Simulation summary

HfCuGeSi(101) (space group No. 129), thickness t = 10.3 Å; HSE; near-Fermi-level density of states (DOS, window half-width ≈ 0.2 eV) 0.259 states/eV per atom
intermetallic Ta3Mo, (001)-oriented slab, approximately 11 Å thick, {332} in cubic notation, with niobium replacing the outermost tantalum; r²SCAN; near-Fermi-level density of states (DOS, window half-width ≈ 0.2 eV) 0.848 states/eV per atom
intermetallic La3Al2Sn2(100) (space group No. 71), thickness t = 8.8 Å; GGA-PBEsol; near-Fermi-level density of states (DOS, window half-width ≈ 0.2 eV) 1.100 states/eV per atom
dizirconium silicide (space group No. 189); HSE; near-Fermi-level density of states (DOS, window half-width ≈ 0.2 eV) 0.406 states/eV per atom
Au3In3Sn2, (110) film, about 10 Å thick ({110} on the underlying tetragonal axes), with Sb for the outermost In; OFR2; near-Fermi-level density of states (DOS, window half-width ≈ 0.2 eV) 0.390 states/eV per atom
Ni2Cu (space group C2/c), (001) surface, 6.1 Å film; r²SCAN; near-Fermi-level density of states (DOS, window half-width ≈ 0.2 eV) 1.037 states/eV per atom; DOS spin polarization near E_F -66.51 %; largest on-site spin moment 0.816 Bohr magnetons
intermetallic In2Al (space group No. 15); PBEsol+D3(BJ); near-Fermi-level density of states (DOS, window half-width ≈ 0.2 eV) 0.437 states/eV per atom
RuO2 (space group C2/m), (100) surface, 13.8 Å film; HSE; near-Fermi-level density of states (DOS, window half-width ≈ 0.2 eV) 0.262 states/eV per atom
intermetallic TiMo2Ga2 (space group No. 127); GGA-PBEsol; near-Fermi-level density of states (DOS, window half-width ≈ 0.2 eV) 0.402 states/eV per atom; G_Hill 110.1 GPa; VRH Young's modulus 277.3 GPa; C11 305.9 GPa; C12 138.5 GPa; C13 129.6 GPa
iron diantimonide (space group No. 58); DFT-LDA; near-Fermi-level density of states (DOS, window half-width ≈ 0.2 eV) 0.486 states/eV per atom
Pd8GaTe2 (space group P-1), (100) surface, 8.1 Å film; rev-vdW-DF2; near-Fermi-level density of states (DOS, window half-width ≈ 0.2 eV) 0.582 states/eV per atom
intermetallic Y4Zn3Sn(10-10) (space group No. 166), thickness t = 7.3 Å; r²SCAN+rVV10; near-Fermi-level density of states (DOS, window half-width ≈ 0.2 eV) 0.830 states/eV per atom